crystal & symmetry & case & theory & d$_{NN}$(B–Al) at q = +1 [Å] & off-centre displacement of the B atom at charge +1 [Å] \\
\hline
zinc-blende AlP & F$\bar{4}$3m, No. 216 & P-site B & r²SCAN & 2.14 & 0.45 \\